Calculated properties

DFT-r2SCAN predicts that a (11-20) slab of Cl6 Hg1 Mn1 Rb2 (space group R-3, No. 148) (10.9 Å thick layer) (remark: not the ground state) has an electron affinity of 4.34 eV.